{"compound": "dimerized Si0.5Ge0.5(100) with OH at the Si end and H at the Ge end of each dimer, on alternating sides of the row", "system": "etch step (*Ge)(*GeH)(*Si)Si(OH) + HF(g) → (*Ge)(*GeH)(*Si)SiF + H2O(g) (HF replacing OH), Si site with initial bond lengths Si–O 1.66 Å, Si–Si 2.36 Å, Si–Ge 2.40 and 2.47 Å, cleavage of the 1.66 Å bond, 1.22 nm² surface cell", "method": "transition-state theory on RPBE//r²SCAN+rVV10", "remark": "r2SCAN+rVV10 missed its lab check on barriers; one random arrangement of the alloy", "log10 of the forward rate per vacant site (s⁻¹) from the gas at a reactant partial pressure of 1 Torr and 25 °C": -12.1, "log10 of the forward rate per vacant site (s⁻¹) from the gas at a reactant partial pressure of 1 Torr and 250 °C": -5.9, "log10 of the forward rate per vacant site (s⁻¹) from the gas at a reactant partial pressure of 1 Torr and 600 °C": -2.6, "log10 k (k in s⁻¹, reaction from the adsorbed state, 25 °C)": -7.2, "log10 k (k in s⁻¹, reaction from the adsorbed state, 250 °C)": 1.2, "log10 k (k in s⁻¹, reaction from the adsorbed state, 600 °C)": 5.6}
{"compound": "Si(110) surface with each topmost Si atom bonded to one H atom", "system": "etch step (*Si)(*SiH)2Si(OH) + H2O(g) → (*SiH)2Si(OH)2 + *SiH (H2O breaking the Si-Si back bond), in-plane cell area of 1.25 nm²", "method": "transition-state theory on HSE06-D3(BJ)//r²SCAN+rVV10 with a ωB97M-V cluster correction", "remark": "r2SCAN+rVV10 missed its lab check on barriers", "log10 of the forward rate per vacant site (s⁻¹) from the gas at a reactant partial pressure of 1 Torr and 25 °C": -17.2, "log10 of the forward rate per vacant site (s⁻¹) from the gas at a reactant partial pressure of 1 Torr and 250 °C": -8.7, "log10 of the forward rate per vacant site (s⁻¹) from the gas at a reactant partial pressure of 1 Torr and 600 °C": -4.1, "log10 k (k in s⁻¹, reaction from the adsorbed state, 25 °C)": -12.4, "log10 k (k in s⁻¹, reaction from the adsorbed state, 250 °C)": -1.9, "log10 k (k in s⁻¹, reaction from the adsorbed state, 600 °C)": 3.6}
{"compound": "α-cristobalite SiO2(101) surface with 4.9 single silanols/nm²", "system": "etch step (*O)3Si(OCH3) + H2O(g) → (*O)2Si(OCH3)(OH) + *OH (H2O breaking the Si-O back bond), in-plane cell area of 1.63 nm²", "method": "transition-state theory on HSE06-D3(BJ)//r²SCAN+rVV10 with a ωB97M-V cluster correction", "remark": "r2SCAN+rVV10 missed its lab check on barriers", "log10 of the forward rate per vacant site (s⁻¹) from the gas at a reactant partial pressure of 1 Torr and 25 °C": -18.8, "log10 of the forward rate per vacant site (s⁻¹) from the gas at a reactant partial pressure of 1 Torr and 250 °C": -10.0, "log10 of the forward rate per vacant site (s⁻¹) from the gas at a reactant partial pressure of 1 Torr and 600 °C": -5.2, "log10 k (k in s⁻¹, reaction from the adsorbed state, 25 °C)": -18.1, "log10 k (k in s⁻¹, reaction from the adsorbed state, 250 °C)": -5.1, "log10 k (k in s⁻¹, reaction from the adsorbed state, 600 °C)": 1.9}
{"compound": "(010) surface of fluorinated β-Ga2O3, 11.6 F atoms/nm²", "system": "ligand transfer F* + TiCl4 → Cl* + TiFCl3, which hands Cl to a top Ga atom (originally bonded to 3 F and 2 O; already with 1 Cl in place of as many F), cell area 1.37 nm²", "method": "transition-state theory on ωB97M-V//r²SCAN+rVV10", "remark": "r2SCAN+rVV10 missed its lab check on barriers; a higher saddle may lie on the way; a lower path may exist; the surface is metastable, as it has a lower form", "base-10 logarithm of the forward rate per unoccupied site in s⁻¹, from the gas at 1 Torr, 350 °C": 4.0, "log10 of the surface reaction rate constant in s⁻¹ at 150 °C, from the adsorbed state": 4.4, "log10 of the surface reaction rate constant in s⁻¹ at 250 °C, from the adsorbed state": 5.8, "log10 of the surface reaction rate constant in s⁻¹ at 350 °C, from the adsorbed state": 6.7}
{"compound": "β-Si3N4(0001) with 6.0 NH2 and 6.0 NH per nm²", "system": "reaction N-AlMe(OiPr)* + NH3 → N-Al(NH2)(OiPr)* + CH4 (co-reactant's ligand exchange; following N-H* + AlMe2(OiPr) → N-AlMe(OiPr)* + CH4; the grafted Al is bonded to one N and two NH2 of the surface), 1.50 nm² cell", "method": "transition-state theory on ωB97M-V//r²SCAN+rVV10 with a CCSD(T) cluster correction", "remark": "r2SCAN+rVV10 missed its lab check on barriers; a lower path may exist", "log10 of the rate in s⁻¹ per unoccupied site for gas-phase reactant at 1 Torr crossing the barrier at 100 °C": -10.3, "log10 of the rate in s⁻¹ per unoccupied site for gas-phase reactant at 1 Torr crossing the barrier at 200 °C": -7.4, "log10 of the rate in s⁻¹ per unoccupied site for gas-phase reactant at 1 Torr crossing the barrier at 300 °C": -5.5, "log10 of the rate in s⁻¹ per unoccupied site for gas-phase reactant at 1 Torr crossing the barrier at 400 °C": -4.2, "log10 of the surface reaction rate constant in s⁻¹, starting from the adsorbed state, at 100 °C": -4.5, "log10 of the surface reaction rate constant in s⁻¹, starting from the adsorbed state, at 200 °C": -0.9}
{"compound": "chlorine-terminated Ge(111) surface", "system": "reaction H2(g) + Cl* → H* + HCl(g) (exchange with a surface group; the two bonds swap partners) at a surface Ge atom, surface supercell of 1.25 nm²", "method": "transition-state theory on rev-vdW-DF2//r²SCAN+rVV10", "remark": "not checked against measurements", "log10 of the rate in s⁻¹ per unoccupied site for gas-phase reactant at 1 Torr crossing the barrier at 300 °C": -12.9, "log10 of the rate in s⁻¹ per unoccupied site for gas-phase reactant at 1 Torr crossing the barrier at 400 °C": -10.3, "log10 of the rate in s⁻¹ per unoccupied site for gas-phase reactant at 1 Torr crossing the barrier at 500 °C": -8.5}
{"compound": "LaF3(0001)", "system": "ligand transfer F* + SiCl4 → Cl* + SiFCl3, which hands Cl to a top La atom (originally bonded to 9 F; already with 2 Cl in place of as many F), 1.33 nm² cell", "method": "transition-state theory on HSE06-D3(BJ)//r²SCAN+rVV10", "remark": "r2SCAN+rVV10 missed its lab check on barriers; a higher saddle may lie on the way; other bonds change too", "base-10 logarithm of the forward rate per unoccupied site in s⁻¹, from the gas at 1 Torr, 150 °C": 1.9, "base-10 logarithm of the forward rate per unoccupied site in s⁻¹, from the gas at 1 Torr, 250 °C": 1.8, "base-10 logarithm of the forward rate per unoccupied site in s⁻¹, from the gas at 1 Torr, 350 °C": 1.7, "log10 of the surface reaction rate constant in s⁻¹ at 150 °C, from the adsorbed state": 4.8, "log10 of the surface reaction rate constant in s⁻¹ at 250 °C, from the adsorbed state": 6.1, "log10 of the surface reaction rate constant in s⁻¹ at 350 °C, from the adsorbed state": 7.1}
{"compound": "hydroxylated monoclinic HfO2(-111), with 2.3 terminal OH and 2.3 bridging OH per nm²", "system": "reaction O-H* + SiH3(NSi2H6) → O-SiH3* + disilazane (first ligand exchange), 1.31 nm² cell", "method": "transition-state theory on rev-vdW-DF2//r²SCAN+rVV10", "remark": "r2SCAN+rVV10 missed its lab check on barriers; other bonds change too; the products lie above the transition state", "log10 of the rate in s⁻¹ per unoccupied site for gas-phase reactant at 1 Torr crossing the barrier at 200 °C": 3.8, "log10 of the rate in s⁻¹ per unoccupied site for gas-phase reactant at 1 Torr crossing the barrier at 300 °C": 3.0, "log10 of the rate in s⁻¹ per unoccupied site for gas-phase reactant at 1 Torr crossing the barrier at 400 °C": 2.4}
{"compound": "clean anatase TiO2(101)", "system": "ligand transfer O* + SO2Cl2 → O-SO2Cl* + Cl*, which hands Cl to a top Ti atom (originally bonded to 5 O), cell area 1.55 nm²", "method": "transition-state theory on rev-vdW-DF2//r²SCAN+rVV10", "remark": "not checked against measurements", "base-10 logarithm of the forward rate per unoccupied site in s⁻¹, from the gas at 1 Torr, 150 °C": -7.5, "base-10 logarithm of the forward rate per unoccupied site in s⁻¹, from the gas at 1 Torr, 250 °C": -6.0, "base-10 logarithm of the forward rate per unoccupied site in s⁻¹, from the gas at 1 Torr, 350 °C": -5.0, "log10 of the surface reaction rate constant in s⁻¹ at 150 °C, from the adsorbed state": -1.3, "log10 of the surface reaction rate constant in s⁻¹ at 250 °C, from the adsorbed state": 1.2, "log10 of the surface reaction rate constant in s⁻¹ at 350 °C, from the adsorbed state": 2.9}
{"compound": "Ge(001)-(2×1):H surface, apart from the reacting sites", "system": "reaction Si2H6(g) → Si2H5* + H* (dissociative adsorption; Si2H5 goes to the Ge atom and H to the Sn atom) at the two atoms of one dimer (bare Ge and bare Sn), surface supercell of 2.56 nm²", "method": "transition-state theory on RPBE//r²SCAN+rVV10", "remark": "r2SCAN+rVV10 missed its lab check on barriers; a lower path may exist", "log10 of the rate in s⁻¹ per unoccupied site for gas-phase reactant at 1 Torr crossing the barrier at 300 °C": -8.5, "log10 of the rate in s⁻¹ per unoccupied site for gas-phase reactant at 1 Torr crossing the barrier at 400 °C": -6.9, "log10 of the rate in s⁻¹ per unoccupied site for gas-phase reactant at 1 Torr crossing the barrier at 500 °C": -5.7}